Computed values

At the PET-OMAD-S (machine-learned potential) level, Ti$_{2}$NbCN$_{2}$ [P3m1] (remark: without LO-TO splitting) shows a top optical phonon of 667 cm⁻¹.
At the PBEsol level, cooperite (platinous sulfide) (remark: without LO-TO splitting) shows a top optical phonon of 476 cm⁻¹.